Crystal & Symmetry & Case & Method & Remark & Result \\
\hline
tetragonal Ga₂CuAgSe₄ & I4̄ & (110) face & r2SCAN & perhaps lowered by a distortion & E_surf 0.65 J m-2 \\
orthorhombic Mn₂Si₃O₈ & P222₁ & - & HSE06 & - & calculated smallest direct band-gap energy Eg,dir 2.18 eV \\
monoclinic Ti₄GaSbO₁₂ & P2/m & - & r2SCANh & - & total magnetic moment per atom 0.00 Bohr magnetons per atom \\
trigonal AlPt₃O₂ & P3̄m1 & - & a learned potential, on a structure that the potential relaxed and DFT didn't & - & volume after relaxation with a machine-learning interatomic potential instead of DFT 11.94 Å³/atom; E_f (MLIP energy and geometry, not DFT-relaxed) -1.459 eV/atom; ΔE_MLIP vs. competing phases (MLIP-relaxed, not DFT-relaxed) 71 meV/atom \\
monoclinic Cr₂Cu₃F₁₇ & C2/m & - & r2SCAN+rVV10 & - & total magnetic moment per atom 0.00 Bohr magnetons per atom \\
cubic AuNi₃H & Pm3̄m & - & r2SCAN & the magnetic order is undecided & total magnetic moment per atom 0.00 Bohr magnetons per atom \\
monoclinic Cr₁₆GaCd₆GeAsS₃₁ & Cm & (110) face & r2SCAN & may be polar & E_surf 0.78 J m-2 \\
tetragonal lithium orthophosphate & I4̄2m & (110) face & r2SCAN & - & E_surf 1.07 J m-2 \\
rhombohedral Ni₃EuN₃ & R3̄ & - & r2SCAN+rVV10 & - & theoretical density 6.83 g/cm^3; decomposition energy (negative if stable) 42 meV/atom; E_coh 4.85 eV/atom; DOS at the Fermi level 0.45 per eV per atom \\
tetragonal Zn₃MgS₄ & P4̄m2 & - & r2SCAN & - & total magnetic moment per atom 0.00 Bohr magnetons per atom \\
trigonal Mg₅CBi₂ & P3̄m1 & - & r2SCAN+rVV10 & - & formation energy per atom -0.11 eV/atom \\
InSb-IV & Cmcm & - & r2SCAN+rVV10 & - & total magnetic moment per atom 0.00 Bohr magnetons per atom \\
triclinic Ti₇LaO₁₂ & P1 & - & r2SCAN+U & - & mean atomic volume 11.0 Å³/atom \\
Nb5CuB3 & Cmcm & - & r2SCAN & - & formation energy per atom -0.54 eV/atom \\
BiSbS & Cm & - & r2SCAN+rVV10 & - & total magnetic moment per atom 0.00 Bohr magnetons per atom \\
trigonal SnAg₆Co & P3 & - & r2SCAN & - & theoretical density 9.96 g/cm^3; decomposition energy (negative if stable) 58 meV/atom; E_coh 3.09 eV/atom; DOS at the Fermi level 0.34 per eV per atom \\
tetragonal BiRhCo & I4̄m2 & - & r2SCAN+rVV10 & - & total magnetic moment per atom 0.00 Bohr magnetons per atom \\
monoclinic ReMgN₃ & Cc & - & r2SCAN & - & rigidity modulus 25 GPa; modulus of elasticity in tension 68 GPa \\
rhombohedral InAlB₂O₆ & R3̄ & - & r2SCAN & - & theoretical density 4.72 g/cm^3; decomposition energy (negative if stable) -7 meV/atom; E_coh 6.17 eV/atom \\
cubic magnesium polonide & F4̄3m & - & the relaxation of a second structure type (r2SCAN+rVV10) & - & DFT energy gap change upon transition to the B1 (rock-salt) phase -1.28 eV; volume difference of the rock-salt polymorph relative to the original structure -21.8 % \\
orthorhombic lithium iron(III) diphosphate & Aem2 & - & r2SCAN+U & - & total magnetic moment per atom 0.00 Bohr magnetons per atom \\
rhombohedral Cd₂NiO₄H₂ & R3̄m & - & r2SCAN & - & total magnetic moment per atom 0.00 Bohr magnetons per atom \\
orthorhombic Zn₂AlO₆As & Cmcm & - & r2SCAN+rVV10 & - & mean atomic volume 10.4 Å³/atom \\
FeGeS2 & P-1 & - & r2SCAN+rVV10 & - & max. atomic moment 0.82 μ_B; spontaneous magnetization 0.01 T; magnitude of the spin polarization at the Fermi level 25 %; energetic preference for ferromagnetism over the lowest-lying alternative ordering -19 meV per magnetic atom \\